Simulation summary

gaseous HfF3Cl, name: chlorotrifluorohafnium; ωB97M-V//ωB97X-D3(BJ); Hf-centred 5d character of the orbital holding the additional electron in the structurally relaxed anion 52 %; Hf-centred 6s character of the orbital holding the additional electron in the structurally relaxed anion 37 %; fraction of the relaxed anion's excess-electron orbital outside the occupied free-atom shells 6 %; root-mean-square orbital radius r_rms of the excess electron (relaxed anion) 1.8 angstrom
gaseous HfI(NMe2)3, name: tris(dimethylamido)iodohafnium; ωB97M-V//ωB97X-D3(BJ) (remark: the ion is at best metastable); Hf-centred 5d character of the orbital holding the additional electron in the structurally relaxed anion 63 %; Hf-centred 6s character of the orbital holding the additional electron in the structurally relaxed anion 21 %; I-centred 5p character of the orbital holding the additional electron in the structurally relaxed anion 4 %; fraction of the relaxed anion's excess-electron orbital outside the occupied free-atom shells 6 %; root-mean-square orbital radius r_rms of the excess electron (relaxed anion) 2.0 angstrom